Simulation summary

- O adsorbed at 21.7 per nm² on H-terminated Ge(111) (one H on each top Ge), 1.25 nm² surface cell: r2SCAN+rVV10 (remark: a rebuilt layer, which a real surface needn't reach; this method missed its lab check on level shifts) valence-band maximum (VBM) of the upper half-slab on the absolute vacuum scale -6.31 eV, E_CBM − E_vac for the slab's top half -5.07 eV